Calculated properties

## Li$_{18}$Cu$_{12}$P$_{13}$ (R3), wavelength: 633, thickness: 10
DFT-r2SCAN results
redness a*: 58
yellowness b*: 8
chroma C*: 58
share of sunlight that a flat surface absorbs: 42 %
transmittance of daylight through a film 10 nm thick: 91 %
width of the hyperbolic range of photon energy: 0.00 eV

## L12 YPd$_3$ (Pm$\bar{3}$m), wavelength: 633, thickness: 10
DFT-PBE results
redness a*: -3
yellowness b*: -8
chroma C*: 9
share of sunlight that a flat surface absorbs: 49 %
share of daylight that a film 10 nm thick passes: 15 %
width of the hyperbolic range of photon energy: 0.00 eV

## Li$_3$Cu$_2$P$_2$ (P$\bar{4}$m2), wavelength: 633, thickness: 10
DFT-PBEsol results
redness a*: -4
yellowness b*: -26
chroma C*: 26
share of sunlight that a flat surface absorbs: 51 %
transmittance of daylight through a film 10 nm thick: 88 %
width of the hyperbolic range of photon energy: 0.00 eV

## KNb2O5 (I-4m2), wavelength: 633, thickness: 10
DFT-PBEsol results
redness a*: 7
yellowness b*: -14
chroma C*: 15
share of sunlight that a flat surface absorbs: 62 %
transmittance of daylight through a film 10 nm thick: 86 %
width of the hyperbolic range of photon energy: 0.57 eV

## Li$_3$BaHg$_2$ (P6/mmm), wavelength: 555, thickness: 10
DFT-PBEsol results
redness a*: 4
yellowness b*: 4
chroma C*: 6
share of sunlight that a flat surface absorbs: 25 %
transmittance of daylight through a film 10 nm thick: 47 %
width of the hyperbolic range of photon energy: 0.00 eV

## Sn2NbS2 (R3m), wavelength: 633, thickness: 10
DFT-r2SCAN results
redness a*: -2
yellowness b*: 7
chroma C*: 7
share of sunlight that a flat surface absorbs: 35 %
transmittance of daylight through a film 10 nm thick: 31 %
width of the hyperbolic range of photon energy: 0.09 eV

## Hg$_4$TaCl$_6$ (Pm), wavelength: 633, thickness: 10
r2SCAN+rVV10 results
redness a*: 9
yellowness b*: 14
chroma C*: 16
share of sunlight that a flat surface absorbs: 59 %
transmittance of daylight through a film 10 nm thick: 74 %
width of the hyperbolic range of photon energy: 1.90 eV

## Cs$_4$C$_{29}$ (P2/m), wavelength: 633, thickness: 10
DFT-PBEsol results
redness a*: 18
yellowness b*: -7
chroma C*: 20
share of sunlight that a flat surface absorbs: 64 %
transmittance of daylight through a film 10 nm thick: 88 %
width of the hyperbolic range of photon energy: 0.90 eV

## CaY$_2$Te$_3$ (Immm), wavelength: 633, thickness: 200
DFT-PBEsol results
redness a*: -2
yellowness b*: -11
chroma C*: 11
share of sunlight that a flat surface absorbs: 56 %
transmittance of daylight through a film 200 nm thick: 4 %
width of the hyperbolic range of photon energy: 0.00 eV

## LiMg$_4$Au$_5$Ge$_5$ (I$\bar{4}$), wavelength: 633, thickness: 10
DFT-PBEsol results
redness a*: 26
yellowness b*: 12
chroma C*: 29
share of sunlight that a flat surface absorbs: 35 %
transmittance of daylight through a film 10 nm thick: 59 %
width of the hyperbolic range of photon energy: 0.00 eV

## NaHg (I4/mmm), wavelength: 800, thickness: 10
DFT-PBEsol results
redness a*: 8
yellowness b*: 1
chroma C*: 8
share of sunlight that a flat surface absorbs: 24 %
transmittance of daylight through a film 10 nm thick: 57 %
width of the hyperbolic range of photon energy: 0.15 eV

## Ca2N (R-3m), wavelength: 1550, thickness: 10
DFT-PBEsol results
redness a*: 1
yellowness b*: -5
chroma C*: 5
share of sunlight that a flat surface absorbs: 68 %
transmittance of daylight through a film 10 nm thick: 58 %
width of the hyperbolic range of photon energy: 0.85 eV

## HfTa$_{10}$O$_{25}$ (P$\bar{4}$m2), wavelength: 633, thickness: 10
DFT-r2SCAN results
redness a*: 29
yellowness b*: 7
chroma C*: 30
share of sunlight that a flat surface absorbs: 67 %
transmittance of daylight through a film 10 nm thick: 94 %
width of the hyperbolic range of photon energy: 0.96 eV

## PbIn2Zr2O4 (P-3m1), wavelength: 633, thickness: 10
DFT-PBEsol results
redness a*: 7
yellowness b*: 0.00
chroma C*: 7
share of sunlight that a flat surface absorbs: 36 %
transmittance of daylight through a film 10 nm thick: 60 %
width of the hyperbolic range of photon energy: 1.61 eV